crystal	space group	theory	calculated band gap [eV]
AgInSiTe4	I-4, No. 82	DFT-HSE06	2.13
SnAsSe	Pnna, No. 52	HSE06+D3	1.64
LiBa2Sn6	P-3m1	DFT-r2SCAN	0.00
BiInO3	Pna21, No. 33	DFT-HSE06	4.23